Calculated properties

When intact adsorbed NF3 on (111) surface of iridium with 25% of its fcc hollows occupied by oxygen in a 2×2 superstructure (surface concentration Γ = 0.98 nm⁻²) is calculated with r²SCAN on r²SCAN+rVV10 geometries (remark: at best metastable, as a reacted form is lower), the work function (WF) of the surface with the adsorbed species is 5.48 eV.
When the adsorbed product of the step TiCl2* → TiCl* + Cl* (earlier: TiCl4 dissociates at its bond to Cl, then the fragment gives Cl to the face) on clean Mo(110) (surface concentration Γ = 0.89 nm⁻²) is calculated with r²SCAN on r²SCAN+rVV10 geometries (remark: the product may have lower forms), the work function (WF) of the surface with the adsorbed species is 4.12 eV.
We ran r²SCAN on r²SCAN+rVV10 geometries on reacted H2Se (split into HSe (on Co and Si) and H (on Co)) on Si-terminated bare CoSi2(111) surface (outermost trilayer Si-Co-Si) (surface concentration Γ = 0.91 nm⁻²) (remark: other products may be lower) and found that its work function (WF) of the surface with the adsorbed species is 4.90 eV.
We ran r²SCAN on r²SCAN+rVV10 geometries on intact adsorbed AlCl3 on 1 ML H(fcc)/Ru(0001) (surface concentration Γ = 0.99 nm⁻²) and found that its work function (WF) of the surface with the adsorbed species is 6.26 eV.
When adsorbed atomic O on clean Rh(111) (surface concentration Γ = 1.01 nm⁻²) is calculated with r²SCAN on r²SCAN+rVV10 geometries, the work function (WF) of the surface with the adsorbed species is 5.28 eV.
We ran r²SCAN on r²SCAN+rVV10 geometries on intact adsorbed ZrBr4 on clean Cu(111) (surface concentration Γ = 1.14 nm⁻²) and found that its work function (WF) of the surface with the adsorbed species is 4.73 eV.
When intact adsorbed AsH3 on clean NiSi(010) (Pnma setting, b the shortest axis) (surface concentration Γ = 0.89 nm⁻²) is calculated with r²SCAN on r²SCAN+rVV10 geometries (remark: the thin slab distorts; the surface is metastable, as it has a lower form; at best metastable, as a reacted form is lower), the work function (WF) of the surface with the adsorbed species is 4.24 eV.
We ran r²SCAN on r²SCAN+rVV10 geometries on intact adsorbed Mo(CO)6 on clean Co(0001) (surface concentration Γ = 1.19 nm⁻²) (remark: at best metastable, as a reacted form is lower) and found that its work function (WF) of the surface with the adsorbed species is 5.27 eV.